Simulation summary

HSE06-D3(BJ)//r2SCAN+rVV10 with a ωB97M-V cluster correction predicts that the etch step (*O)2SiF2 + HF(g) + NH3(g) → (*O)SiF3 + *OH + NH3(g) (HF breaking the Si-O back bond, with NH3 as the proton's relay; once the site has reacted with 2 HF) on α-quartz SiO2(0001) with a bare, siloxane-reconstructed surface (computational cell spanning 1.44 nm² in the surface plane) (remark: r2SCAN+rVV10 missed its lab check on barriers; a barrierless path may exist; a better way to the gas may need less; a higher saddle may lie on the way; the saddle covers only a later part of the step) has an overall barrier (largest rise from any state to a later one, desorption included) of 0.99 eV.

r²SCAN predicts that the point defect S(i) in Ni2Si (dinickel silicide) (space group Pnma) (lowest-energy site, S coordinated by 4 Ni and 2 Si) has a shortest S-Ni distance of 2.09 Å, a shortest S-Si distance of 2.14 Å and a distance of S from the nearest ideal Si site of 1.60 Å.

r²SCAN predicts that an O atom (bonded to 1 In and 2 Ga; 2.88 Å from the defect) at interstitial H (charge -1; as H on metal; nearest metals Ga at 1.7 Å, In at 2.1 Å, Ga at 2.5 Å, Ga at 3.1 Å and Ga at 3.4 Å) in amorphous In-Ga-O with In:Ga = 1:2 (remark: not checked against measurements; a learned potential made the glass; usually not the lowest form at this charge; without the cell's charged background, about 0.2 eV higher per unit of positive charge; with the core hole its sign may differ) has an initial-state O 1s binding-energy shift (relative to its element's mean in the defect-free film) of -0.13 eV and an initial-state O 1s binding-energy shift (relative to the same atom without the defect) of -0.08 eV.

r2SCAN on r2SCAN+rVV10 geometries gives a C atom (in C2H5Zn; bonded to 2 H, C and Zn) of the adsorbed product of the step O-H* + ZnEt2 → O-ZnEt* + C2H6 on amorphous HfO2 with 6.7 OH groups/nm² (surface concentration Γ = 0.84 nm⁻²) (remark: one small patch, and a learned potential made the glass; the product may have lower forms) a Bader charge of C (ground state) of -0.30 e, a Bader charge of C (with the core hole, counting its charge) of -1.15 e and an adsorbate's gain of Bader electrons with the core hole (which overstates the charge transfer) of 0.18.

r²SCAN predicts that InAlP2 (P-4m2) with a substitutional Mg concentration of 3.4×10²⁰/cm³ (3.12% of In lattice sites) (ordered alloy, periodic dopants in charge state q = 0, undoped lattice parameters from r2SCAN) (remark: the same calculation in HSE06 missed its lab check) has a change from spin-orbit coupling in the optical effective mass (undoped host with as many holes in rigid bands) of 3 %.

DLPNO-CCSD(T)/CBS//B3LYP-D4 plus ωB97M-V/SMD solvation predicts that Si(OH)3-F + H3O⁺(aq) (acid hydrolysis, Si–F cleavage) (4 additional explicit waters, etchant concentration 1 mol/L, associative mechanism, alternative to the lowest-energy path located) (remark: this method missed its lab check; probably too high, as the hydronium must stay beside the bond) has a Gibbs energy barrier at 25 °C (largest rise from the reactants or any minimum reached first) of 102.2 kJ/mol.

rev-vdW-DF2 gives Cl transfer to the surface (SiCl4* → SiCl3* + Cl*) on the Si-terminated (112) slab of tetragonal WSi2 with a preadsorbed N layer of 7.2 atoms nm⁻² (1.24 nm² of surface per periodic cell) (remark: this method missed its lab check on clean surfaces' barriers; the barrier may be too high, as the path starts above the reactants' lowest state; the saddle has no imaginary mode on a rigid slab; the surface itself rearranges; the layer rearranges into a higher form than its reference, and a lower one may exist) an energy of the transition state relative to the gas-phase reactant of 0.82 eV.

r2SCAN+rVV10 gives the ligand transfer F* + AlCl(CH3)2 → Cl* + AlF(CH3)2, which hands Cl to a top Al atom (originally bonded to 6 F; already with 2 Cl in place of as many F) on six-coordinate site of α-AlF3(01-12) (simulation cell with a 1.92 nm² cross-section parallel to the surface) (remark: not checked against measurements; the ligand ends on another atom) a reaction energy (from the separated reactants to the separated products) of 0.15 eV.